formula & symmetry & case & method & remark & result & experiment \\
\hline
WMo$_{3}$N$_{4}$ & P-3m1, trigonal & neutral V$_\text{N}$ defect (next to 3 Mo and 3 W), 32-atom supercell, elemental reference states & DFT-PBE & - & defect formation enthalpy ΔH$_{f}$ 1.02 eV & - \\
PtSeTe & P3m1, trigonal & P$_\text{Se}$ defect, 1/9 substitution & rev-vdW-DF2 & doubtful: the average over energy may be far from the value at the Fermi level itself, and can even change the other way & average DOS within approximately ±0.4 eV of the Fermi level 0.300 states/eV per atom & - \\
(11-20)-oriented alpha-germanium telluride surface & R3m, rhombohedral & t$_{film}$ = 6.2 Å & HSE06@PBE & - & computed minimum direct band gap 0.962 eV & - \\
(010)-oriented orthorhombic dimolybdenum carbide surface & - & t$_{film}$ = 9.1 Å & DFT-PBE & - & average nearest-neighbor distance 2.081 Å; slab thickness d between the centres of the outermost atoms 7.659 Å; closest atom–atom distance 2.031 Å & - \\
HfZrGe$_{2}$O$_{8}$ & I-4, tetragonal & neutral V$_\text{Ge}$ defect (site 1 of 2), 24-atom supercell, elemental reference states & SevenNet-0+D3(BJ) (machine-learned potential) & - & defect formation enthalpy ΔH$_{f}$ 11.45 eV & - \\
In4Sb3As & P-43m & neutral As-on-In antisite, 32-atom cell & DFT-PBEsol & - & average outward displacement of the defect's nearest neighbors -0.041 Å; maximum atomic displacement in the host lattice 0.080 Å & - \\
(100)-oriented In$_{3}$P$_{2}$Sb surface & I-4m2, tetragonal & t$_{film}$ = 10.8 Å & DFT-PBE & - & E$_{vac}$ − E$_{VBM}$ 4.56 eV & - \\
Hf$_{2}$GeSiO$_{8}$ & Imm2, orthorhombic & - & DFT-PBE & doubtful: it includes the strain energy of another functional's geometry & E$_{form}$ -2.62 eV atom⁻¹ & - \\
WFe$_{2}$B$_{3}$ & Amm2, orthorhombic & neutral V$_\text{B}$ defect (site 2 of 4), 36-atom supercell & DFT-PBE & - & maximum atomic displacement in the host lattice 0.058 Å & - \\
Mg$_{3}$B$_{2}$S$_{6}$ & Pnnm, orthorhombic & - & SCAN & - & computed largest spacing between adjacent energy levels near the Fermi level 2.192 eV; computed E$_{gap}$ (HOMO-LUMO) 2.192 eV & - \\
nisbite (nickel diantimonide) & - & (010)-oriented surface, t$_{film}$ = 6.4 Å & DFT (LDA) & - & average DOS within approximately ±0.2 eV of the Fermi level 0.900 states/eV per atom & - \\
SnSi$_{5}$Ge$_{3}$C$_{3}$ & Pm, monoclinic & - & GFN1-xTB (tight binding) & - & volume per atom 17.2 Å3/atom & - \\
(110)-oriented tetragonal tungsten disilicide surface & I4/mmm, tetragonal & t$_{film}$ = 15.9 Å & DFT-PBEsol & - & surface energy 2.56 J/m2 & - \\
TaNbV$_{4}$N$_{6}$ & Amm2, orthorhombic & - & r2SCAN+rVV10 & - & computed bandgap 0.00 eV & - \\
(10-10)-oriented anti-NiAs-type niobium nitride surface & - & t$_{film}$ = 10.3 Å & DFT-PBE & - & average DOS within approximately ±0.2 eV of the Fermi level 0.521 states/eV per atom & - \\
Si$_{4}$Ge$_{3}$C & P3m1, trigonal & - & DFT-PBEsol & - & average DOS within approximately ±0.4 eV of the Fermi level 0.134 states/eV per atom & - \\
(0001)-oriented GaAlO$_{3}$ surface & R-3, rhombohedral & t$_{film}$ = 8.8 Å & DFT-PBEsol & - & conduction band minimum below the vacuum level 2.96 eV & - \\
(100)-oriented HfSnO$_{4}$ surface & Cmmm, orthorhombic & t$_{film}$ = 10.1 Å & HSE06@PBE & - & E$_{vac}$ − E$_{VBM}$ 8.45 eV & - \\
MgSbSe3 & R-3 & - & PBE+D3 & - & m$_{h}$* (harmonic average over directions) 0.905 m_0 & - \\
(11-20)-oriented GaAlAsSb surface & P3m1, trigonal & t$_{film}$ = 4.1 Å & DFT (LDA) & - & average nearest-neighbor distance 2.433 Å; slab thickness d between the centres of the outermost atoms 2.815 Å; closest atom–atom distance 2.387 Å & - \\
(11-20)-oriented HgZnO$_{2}$ surface & P3m1, trigonal & t$_{film}$ = 10.0 Å & DFT-PBEsol & - & average nearest-neighbor distance 1.954 Å; slab thickness d between the centres of the outermost atoms 8.728 Å; closest atom–atom distance 1.835 Å & - \\
Cr3Si-type Ti$_{3}$Hg & - & neutral Hg$_\text{Ti}$ defect, Ti-rich case, periodic cell with 32 atoms & PET-OMAD-S (machine-learned potential) & - & defect formation enthalpy ΔH$_{f}$ 1.59 eV & - \\
NbWSe4 & P-6m2 & - & DFT-PBE & - & average DOS within approximately ±0.4 eV of the Fermi level 0.399 states/eV per atom & - \\
(111)-oriented cesium zirconium iodide surface & Fm-3m, cubic & t$_{film}$ = 6.7 Å & HSE06@PBE & - & conduction band minimum below the vacuum level 3.05 eV & - \\
(110)-oriented YSc$_{2}$In$_{2}$N$_{5}$ surface & I4mm, tetragonal & t$_{film}$ = 4.7 Å & revTPSS & - & conduction band minimum below the vacuum level 3.44 eV & - \\
Hf$_{2}$TiSnS$_{8}$ & Pm, monoclinic & nanosheet, 2L & PBE+D3(BJ) & - & cleavage energy 0.41 J/m2 & - \\
Hf$_{4}$AgZnGa$_{6}$ & C2/m, monoclinic & - & PW91 & - & average DOS within approximately ±0.4 eV of the Fermi level 0.497 states/eV per atom & - \\
α-magnesium chloride & R-3m, rhombohedral & - & PBE+D3 & - & E$_{form}$ -1.98 eV atom⁻¹ & formation enthalpy = -641.83 kJ/mol (298 K) \\
(10-10)-oriented C14 Laves phase NbFe$_{2}$ surface & - & t$_{film}$ = 4.1 Å & DFT-PBEsol & - & average nearest-neighbor distance 2.436 Å; slab thickness d between the centres of the outermost atoms 2.707 Å; closest atom–atom distance 2.331 Å & - \\
CoWP & Pnma, orthorhombic & - & DFT-PBEsol & - & average DOS within approximately ±0.4 eV of the Fermi level 0.637 states/eV per atom & - \\
sudburyite (palladium antimonide) & - & Zn$_\text{Pd}$ defect, 1/16 substitution & optB86b-vdW & - & average DOS within approximately ±0.4 eV of the Fermi level 0.451 states/eV per atom & - \\
GaAl$_{2}$As$_{3}$ & P3m1, trigonal & - & GLLB-SC & - & computed minimum direct band gap 1.875 eV & - \\